First-principles data

CeO2 (I41/amd), (100) surface, 4.2 Å film by DFT-LDA -> conduction band minimum below the vacuum level 4.0 eV; vs experimental value: CeO2 (Fm-3m): electron affinity = 4 eV (from conduction band minimum versus vacuum)